Simulation summary

hexagonal LuYLa$_{2}$O$_{6}$ in P$\bar{6}$m2 by MS0 → reciprocal of the direction-averaged inverse hole effective mass 1.718 m_0
cubic Al$_{2}$RuTi in F$\bar{4}$3m by LDA → reciprocal of the direction-averaged inverse hole effective mass 0.610 m_0, shear modulus (VRH average) 58.11 GPa, VRH Young's modulus 157.6 GPa, second-order elastic constant C$_{11}$ 205.3 GPa, second-order elastic constant C$_{12}$ 170.7 GPa
monoclinic TlNa$_{2}$KBr$_{2}$Cl$_{2}$ in P2/m by TASK (remark: doubtful) → reciprocal of the direction-averaged inverse hole effective mass 1.878 m_0
rhombohedral Pb$_{4}$SSe$_{2}$Te in R3m by r2SCAN (remark: doubtful) → reciprocal of the direction-averaged inverse hole effective mass 0.143 m_0